aqueous species TiO(C₃H₄O₃)(OH)₂²⁻, distorted trigonal bipyramidal, singlet, ligand bound by 1 alcohol O and 1 carboxyl O; ligand, in any protonation state: L-lactate | ωB97M-V/SMD//B3LYP-D4 with no outer waters | bond order (Wiberg) of Ti with the ligand's alcohol O 0.63 | Ti–ligand Wiberg bond order (carboxyl O donor) 0.33 | Ti–oxo Wiberg bond index 1.67 | minimum Ti–OH Wiberg bond order 0.65 | WBI_max(Ti–OH) 0.72